Calculated properties

amorphous In-Ga-Zn-O (In:Ga:Zn = 5:1:6), O atom (bonded to 3 In and 2 Zn; to 3 In and 1 Zn without the defect; 2.42 Å from the defect) at an O vacancy holding one H (charge +1; as H on metal; the missing O was bonded to 2 In and 2 Zn; nearest metals Zn at 2.0 Å, In at 2.3 Å, Zn at 2.4 Å, In at 2.5 Å and Zn at 2.9 Å)
functional: HSE06 on r2SCAN geometries
remark: such values missed their lab check; a learned potential made the glass
electric quadrupole coupling constant C_Q of the O-17 nucleus: 1.97 MHz

amorphous In-Ga-Zn-O (In:Ga:Zn = 2:1:2), O atom (bonded to 2 In, 1 Ga and 1 Zn at 1.89 to 2.18 Å), defect-free, quenched sample 1
functional: LAK on r2SCAN geometries
remark: such values missed their lab check; a learned potential made the glass
electric quadrupole coupling constant C_Q of the O-17 nucleus: -1.30 MHz

amorphous Ga2O3, O atom (bonded to 3 Ga at 1.85 to 1.86 Å), defect-free, quenched sample 4
functional: r2SCAN
remark: such values missed their lab check; a learned potential made the glass
electric quadrupole coupling constant C_Q of the O-17 nucleus: 5.86 MHz
η_Q: 0.43

low-density amorphous InGaZnO4 (5.53 g/cm³), O atom (bonded to 1 In, 1 Ga and 1 Zn; 3.62 Å from the defect) at interstitial H (charge -1; as a hydroxyl; nearest metals In at 2.5 Å, Ga at 2.6 Å, In at 2.8 Å, In at 2.8 Å and Zn at 2.9 Å)
functional: LAK on r2SCAN geometries
remark: such values missed their lab check; a learned potential made the glass; it may ionize in a larger cell; metals trap two of the electrons, and in HSE06 such forms are almost never as stable as charge +1
electric quadrupole coupling constant C_Q of the O-17 nucleus: 4.09 MHz

amorphous In-Ga-Zn oxide (In:Ga:Zn = 2:1:1), O atom (bonded to 2 In, 1 Ga and 1 Zn; to 2 In and 1 Zn without the defect; 3.57 Å from the defect) at interstitial H (charge +1; as a hydroxyl; nearest metals In at 2.6 Å, In at 2.8 Å, Ga at 2.8 Å, In at 2.9 Å and Ga at 3.1 Å)
functional: LAK on r2SCAN geometries
remark: such values missed their lab check; a learned potential made the glass
electric quadrupole coupling constant C_Q of the O-17 nucleus: 1.10 MHz

amorphous In-Ga-Zn-O (In:Ga:Zn = 3:1:2), O atom (bonded to 1 Ga and 3 Zn; 3.35 Å from the defect) at an O vacancy holding two H (charge 0; as two H on metals; the missing O was bonded to 2 In and 1 Ga; nearest metals Ga at 1.8 Å, In at 2.1 Å, In at 2.4 Å, Ga at 3.4 Å and Zn at 3.5 Å)
functional: HSE06 on r2SCAN geometries
remark: such values missed their lab check; a learned potential made the glass
electric quadrupole coupling constant C_Q of the O-17 nucleus: 0.68 MHz

amorphous In-Ga-Zn-O (In:Ga:Zn = 1:2:1), O atom (bonded to 2 Ga and 1 Zn; 3.54 Å from the defect) at an O vacancy holding one H (charge +1; as H on metal; the missing O was bonded to 1 In, 1 Ga and 1 Zn; nearest metals Ga at 1.8 Å, In at 2.1 Å, Zn at 2.5 Å, Ga at 2.8 Å and Zn at 3.4 Å)
functional: HSE06 on r2SCAN geometries
remark: such values missed their lab check; a learned potential made the glass
electric quadrupole coupling constant C_Q of the O-17 nucleus: 5.33 MHz

amorphous In-Ga-Zn oxide (In:Ga:Zn = 1:3:2), O atom (bonded to 3 Ga; 3.69 Å from the defect) at an O vacancy holding one H (charge -1; as H on metal; the missing O was bonded to 2 In and 1 Ga; nearest metals In at 1.4 Å, In at 1.8 Å, Ga at 2.3 Å, Zn at 3.4 Å and Zn at 3.4 Å)
functional: HSE06 on r2SCAN geometries
remark: such values missed their lab check; a learned potential made the glass; metals trap two of the electrons, and in HSE06 such forms are almost never as stable as charge +1
electric quadrupole coupling constant C_Q of the O-17 nucleus: 6.34 MHz